Computed values

ordered Ba0.25Sr0.5Ca0.25S in Cmmm, no. 65
functional: TPSS
m_h* (harmonic average over directions): 0.547 m_e

InScN2 in P-6m2
functional: DFT (LDA)
remark: doubtful: it includes the strain energy of another functional's geometry
energy relative to the P-3m1 ordering with 50% unlike pairs: 37.47 meV per atom

ZrTaSnSe6 in Cm
functional: rVV10
volume: 25.8 Å³/atom

Na6Si2O7 in P2/c, no. 13
functional: DFT-r2SCAN
calculated band gap: 3.98 eV

ordered Hf0.25Ti1.75BN in Cm, no. 8
functional: OFR2
DOS near E_F (about ±0.4 eV): 0.389 states/eV per atom

ZrU2 in P6/mmm, no. 191
functional: DFT-PBEsol
DOS near E_F (about ±0.2 eV): 1.980 states/eV per atom
Fermi-surface average of v_F: 2.041 10⁵ m/s

Bi2SnSe2Te2 in Imm2, no. 44
functional: DFT-PBEsol
enthalpy of formation: -0.20 eV atom⁻¹

CuCo2Zr2 in C2/c, no. 15
functional: DFT-HSE06
volume: 15.4 Å³/atom

CaBr2 in R-3m, on the lattice of SrBr2
functional: HSE06+BSE
E_b^exc of the direct-exciton ground state: 0.720 eV
E_X (lowest bright state): 4.519 eV
589 nm refractive index with excitonic contributions included: 1.831

Sn2AuPd9 in P-3m1, no. 164, cell parameters taken from Ni9AuSn2
functional: DFT-r2SCAN
calculated band gap: 0.00 eV

Al4AuCuY6 in I4/mmm, no. 139, cell parameters taken from Sc6CuAuAl4
functional: DFT-r2SCAN
DOS near E_F (about ±0.4 eV): 0.518 states/eV per atom
Voigt–Reuss–Hill shear modulus: 51.36 GPa
VRH-averaged elastic modulus E: 137.4 GPa
C11: 244.2 GPa
C12: 53.66 GPa
C13: 129.1 GPa

SnPb4Se2Te3 in R-3m, no. 166
functional: CHGNet 0.3.0 (machine-learned potential)
volume: 32.7 Å³/atom

SnFeLa3 in P4mm, no. 99
functional: DFT-r2SCAN
unit-cell parameter a: 5.263 angstrom
unit-cell parameter c: 5.200 angstrom
crystallographic density D_x: 6.818 g cm⁻³
average nearest-neighbor distance: 2.720 angstrom

CrO in P4_2/mmc, no. 131, -2.4% (001) biaxial strain
functional: SCAN0
total magnetic moment per atom: 0.00 μB/atom

Cs2MnCl4 in I4/mmm
functional: MACE-MPA-0 (machine-learned potential)
remark: not the ground state
bulk elastic modulus: 18 GPa

Pb2ZnY in P4/nmm, no. 129
functional: DFT-r2SCAN
DOS near E_F (about ±0.2 eV): 0.408 states/eV per atom

Hf3SiO in Cmcm, no. 63
functional: DFT-r2SCAN
unit-cell parameter a: 3.430 angstrom
b-axis length: 10.96 angstrom
unit-cell parameter c: 8.351 angstrom
crystallographic density D_x: 12.26 g cm⁻³
average nearest-neighbor distance: 2.345 angstrom
shortest Hf nearest-neighbour distance: 2.181 angstrom

Bi2O2Te in I4/mmm, no. 139
functional: MACE-MPA-0 (machine-learned potential)
volume: 20.6 Å³/atom

ordered MoReS3.5Se0.5 in P3m1, no. 156
functional: r2SCAN+D3(BJ)
enthalpy of formation: -0.69 eV atom⁻¹

Ni9PtFeMn in P4mm, no. 99
functional: WC
total magnetic moment per atom: 0.98 μB/atom

Ag2As2S7 in C2/m, no. 12
functional: SCAN+rVV10
DOS near E_F (about ±0.4 eV): 0.566 states/eV per atom

Bi3SbSe2Te4 in Pm, no. 6, -1% (010) biaxial strain
functional: HSE06+D3
volume: 31.6 Å³/atom

TiMg6S8 in Fm-3m, no. 225
functional: DFT-HSE06
calculated band gap: 2.27 eV

Mn3FeNi4 in I4/mmm
functional: DFT-PBEsol
volume: 11.6 Å³/atom